Q: What does GGA-PBEsol give for tetragonal GaZnZr2 in #123?
A: The DOS within ~0.2 eV of EF is 0.765 states/eV per atom, the Fermi velocity averaged over the Fermi surface is 3.430 10⁵ m/s, the G_Hill is 43.77 GPa, the VRH Young's modulus is 116.4 GPa, the elastic stiffness constant C11 is 139.7 GPa and the elastic stiffness constant C12 is 103.2 GPa.

Q: What does GGA-PBEsol give for rhombohedral Sn5Ge2Si3 in #160?
A: The DOS within ~0.2 eV of EF is 0.190 states/eV per atom, the G_Hill is 26.05 GPa, the VRH Young's modulus is 67.21 GPa, the elastic stiffness constant C11 is 84.31 GPa, the elastic stiffness constant C12 is 37.49 GPa and the elastic stiffness constant C13 is 31.84 GPa.

Task: estimate the GGA-PBEsol result for tetragonal CuAg2Co in #123.
Answer: DOS within ~0.2 eV of EF 0.890 states/eV per atom, Fermi velocity averaged over the Fermi surface 3.204 10⁵ m/s, spin polarisation in the vicinity of the Fermi level -66.38 %, G_Hill 48.64 GPa, VRH Young's modulus 131.5 GPa and elastic stiffness constant C11 235.9 GPa

Task: estimate the BEEF-vdW result for orthorhombic GeMo3C3Sn in #38.
Answer: DOS within ~0.2 eV of EF 0.378 states/eV per atom

Q: What does BEEF-vdW give for cubic ZnAgPd2 in #225?
A: The DOS within ~0.2 eV of EF is 0.221 states/eV per atom and the Fermi velocity averaged over the Fermi surface is 8.528 10⁵ m/s.

Q: What does SCAN+rVV10 give for cubic CuZnSi in #216 (on the lattice of AuCuSi)?
A: The DOS within ~0.2 eV of EF is 0.294 states/eV per atom and the Fermi velocity averaged over the Fermi surface is 10.87 10⁵ m/s.

Task: estimate the BLYP result for orthorhombic InAgAuPd in #47 (remark: doubtful: it relaxed to a cell whose proportions differ from the given one's by over 8%).
Answer: DOS within ~0.2 eV of EF 0.390 states/eV per atom and Fermi velocity averaged over the Fermi surface 8.159 10⁵ m/s

Q: What does DFT-LDA give for tetragonal Sn3Si7 in #119 (-0.5% biaxial strain in the (001) plane)?
A: The DOS within ~0.2 eV of EF is 0.145 states/eV per atom, the strain-induced change in total energy is 0.501 meV/atom and the average in-plane stress (tensile positive) is -0.621 GPa.